formula & symmetry & theory & near-Fermi-level density of states (DOS, window half-width ≈ 0.2 eV) [states/eV per atom] & mean Fermi speed [10⁵ m/s] & DOS spin polarization near E$_F$ [%] & largest on-site spin moment [μ_B] \\
\hline
CoNi$_2$Cu & Cmmm, orthorhombic & DFT (PBEsol) & 1.207 & 2.358 & -70.18 & 1.608 \\